When monoclinic Na₂Cr₂SiS₆ (space group C2/m, monoclinic) is calculated with HSE06 hybrid DFT, the computed smallest valence-to-conduction band separation at the same k-point is 2.98 eV.
We ran HSE06 hybrid DFT on monoclinic K₂MnVBr₆ (space group P2₁/c, monoclinic) and found that its computed smallest valence-to-conduction band separation at the same k-point is 3.43 eV.